Compound; Symmetry; System; Theory; Result; lab value
barium calcium iodide (Ba₂CaI₆); Fm3̄m; -; HSE06; calculated least direct gap 3.39 eV; -
ordered Sr₀.₅Ca₀.₅F₂; I4₁/amd; -; r²SCAN; net magnetic moment 0.00 μB per atom; -
Sm3ReC; Pmmm; -; PBEsol; energy to lift an f electron into the empty bands, in the Hubbard-I limit 5.1 eV; -
lutetium scandium arsenide (LuScAs); P4/nmm; -; PBE; "density 7.63 g/cm³; energy above competing phases 11 meV/atom; cohesive energy 4.72 eV/atom; states at Fermi level 0.68 per eV per atom"; -
sodium uranium technetium oxide (Na₂UTcO₆); P2₁/c; -; r²SCAN; calculated least direct gap 0.71 eV; -
gadolinium gallium chloride (GdGaCl); P3̄m1; -; r2SCAN+rVV10; formation energy -1.61 eV per atom; -
CoOF; P3m1; -; r2SCAN+rVV10; formation energy -1.59 eV per atom; -
intermetallic Mn₂Pd₂Al; I4/mmm; -; r²SCAN; volume 14.5 Å³ per atom; -
intermetallic LiRhSn₄; I4/mcm; -; r²SCAN; bulk modulus 72 GPa; -
PbCN₂; R3; -; r2SCAN+rVV10; "density 7.10 g/cm³; energy above competing phases 81 meV/atom; cohesive energy 5.04 eV/atom"; PbCN2 (Pnma): density = 6.8 g/cm³
cesium chromium fluoride (CsCr₂F₆); C2; -; r2SCAN+U; "largest atomic moment 3.10 μB; magnetisation 0.00 T; lead of parallel spins over the best other order -3.7 meV per magnetic atom"; -
double perovskite NaBa₂IO₆; -; -; PBE; net magnetic moment 0.00 μB per atom; -
CuTe₂Cl; P2₁/c; -; r2SCAN+rVV10; bulk modulus 23 GPa; -
RbBi3O4Br2; Amm2; -; r2SCANh; formation energy -1.40 eV per atom; -
Th₂CI₂; P3̄m1; -; r2SCAN+rVV10; volume 29.3 Å³ per atom; -
sodium samarium vanadium oxide (NaSmVO₄); P4̄2₁m; -; r2SCAN+U; "density 5.55 g/cm³; energy above competing phases 17 meV/atom"; -
yttrium ruthenium silicide (YRu₃Si₂); P6/mmm; -; r²SCAN; formation energy -0.69 eV per atom; -
ScTiGe; P4/nmm; -; PBE; volume 18.7 Å³ per atom; -
Li₆Ni₁₃Si₆O₃₂; P1̄; -; r2SCAN+U; calculated least direct gap 0.43 eV; -
sodium tin bromide (Na₂SnBr₆); P3̄1m; -; vdW-DF3-opt2; volume 30.9 Å³ per atom; -
yttrium cobalt germanide (YCo₂Ge₂); I4/mmm; -; r²SCAN; density 7.53 g/cm³; -
lithium cobalt oxide (Li₄CoO₄); Cmcm; compare: mixture; PBE; "volume in PBE 9.96 Å³ per atom; formation energy in PBE -1.583 eV per atom; largest moment on an atom in PBE 2.83 μB"; -
SrFe₂OSe₂; Pmmn; -; r²SCAN; bulk modulus 59 GPa; -
nickel hafnium oxide (NiHfO₃); R3̄; -; r2SCAN+U; volume 11.3 Å³ per atom; -